Simulation summary

At the DFT-HSE06 level, MgS2 [Pa-3] shows a calculated smallest valence-to-conduction band separation at the same k-point of 3.78 eV. According to DFT-r2SCAN, Tm3RhGe2 [Pnma] (remark: 4f levels left out) has a calculated energy band gap of 0.00 eV. At the DFT-r2SCAN level, Y3Ni5Al19 [Cmcm] shows an incompressibility of 108 GPa. At the r2SCAN+rVV10 level, Ba3Au3Zn [C2/m] shows a modulus of rigidity (G) of 13 GPa and an elastic modulus of 36 GPa. At the DFT-HSE06 level, HfSnTe4 [Cmc21] shows a calculated smallest valence-to-conduction band separation at the same k-point of 0.54 eV. At the DFT-r2SCAN level, Zr4N5 [C2/m] shows a formation enthalpy of -1.84 eV/atom. At the RPBE level, Ta2Mo [I4/mmm] (remark: +3.23 eV on another face) shows a RPBE adsorption energy difference E_ads(C) − E_ads(O) of 2.21 eV. At the DFT-r2SCAN level, cubic strontium molybdate(IV) [Pm-3m] shows a formation enthalpy of -2.65 eV/atom. When SrMoO3 (Pm-3m) is measured, the formation enthalpy is -306 kcal/mol (298 K).